Simulation summary

intermetallic Ag3Al5 (No. 38)
functional: r²SCAN+D4
density of states within about 0.2 eV of the Fermi energy: 0.319 states/eV per atom

GaBP2 (R3m), -1.5% biaxial strain in the (0001) plane
functional: LAK
average volume per atom: 15.9 Å³ per atom

Rb2LuAgI6 (rubidium lutetium silver iodide) (No. 225)
functional: DFT (PBEsol)
m_h* (harmonic average over directions): 0.467 mₑ

Ge3SiO8 (No. 148), -1.2% biaxial strain in the (0001) plane
functional: DFT (PBEsol)
electron band mass: 0.22 mₑ

L12 TiZn3 (Pm-3m), on the lattice of VZn3
functional: DFT (PBE)
net spin moment: 0.00 μB per atom

Ga2SeS, nanosheet
functional: DFT (PBEsol)
remark: without LO-TO splitting
ω_max(Γ): 347 cm^-1

PdBr2 (palladium bromide) (No. 15), +3.6% shear strain between [001] and [010]
functional: GW (G0W0 from LDA)
computed E_g (direct): 1.972 eV

YLuO3 (P3m1)
functional: DFT (r2SCAN)
m_h* (harmonic average over directions): 0.940 mₑ